two-step (AB) thermal ALD of Rh on single-crystal Rh(111), A = RhF6, B = NH3, doses: 10 Pa for 2 s then 100 Pa for 10 s, with 5 s purges by a mean-field microkinetic model on r²SCAN+rVV10//rev-vdW-DF2 (worse than guessing on published processes) (remark: this model missed its lab check; saturation is unsure, as dense layers rebuild the surface; the slab's lower magnetic state isn't used; self-limited growth) => net Rh growth per cycle (300 °C) 0.34 atoms/nm², net Rh growth per cycle (400 °C) 0.64 atoms/nm²
thermal ALD of RhSi on Si-terminated MnP-type RhSi(011) (axes b < a < c) from Rh(Me-amd)(CO)2, then SiH3N(CH3)2, doses: 10 Pa for 2 s then 100 Pa for 10 s, with 5 s purges, Me-amd: N,N'-dimethylacetamidinate by a mean-field microkinetic model on RPBE//rev-vdW-DF2 (worse than guessing on published processes) (remark: this model missed its lab check; growth from the precursor alone may be false; the precursor already loosens a ligand as it lands; the model has no sink for the precursor's carbon, so any that stays limits growth; unlimited, CVD-like growth from an endless supply of gas, with solid C favoured; the amount may depend on the film's assumed reach; the cycles swing, perhaps falsely, and their mean is taken) => net Rh growth per cycle (200 °C) 2.8 atoms/nm², net Si growth per cycle (200 °C) 3.5 atoms/nm²